Within DD-PBE0 on HSE06 geometries, a hafnium–hydrogen defect pair (Hf_{Al}–Hᵢ) in θ-Al₂O₃ (charge +1, spin 1/2, on the Al site with 6 O at a mean 1.93 Å, about Cs symmetry, nucleus: O with 2 Al at 1.77 to 1.82 Å and 1 Hf at 2.02 Å, 2.4 Å from the atom with the most spin, mean of 2 alike) (remark: this charge is never the stable one) is found to have an isotropic ¹⁷O hyperfine coupling a of -44.1 MHz, an axial ¹⁷O hyperfine coupling b (A∥ = a + 2b) of -9.87 MHz, a quadrupole coupling eQVzz/h of ¹⁷O of -1.83 MHz and a net spin on the atom (in its Voronoi cell) of 0.066 electrons.

rock-salt TiN (Fm-3m) was studied in PBEsol + Boltzmann transport (remark: the same calculation in r2SCAN missed its lab check), where its phonon-limited resistivity at 295 K equals 13.7 μΩ cm and its phonon-limited resistivity at 373 K equals 18.7 μΩ cm.